First-principles data

We ran r²SCAN+rVV10 on ZnAl2Te4 (zinc aluminum telluride) (space group I-4) and found that its stiffness coefficient c11 is 55.8 GPa, its stiffness coefficient c12 is 26.1 GPa, its stiffness coefficient c13 is 28.7 GPa, its stiffness coefficient c33 is 57.0 GPa, its stiffness coefficient c44 is 31.3 GPa and its stiffness coefficient c66 is 30.4 GPa.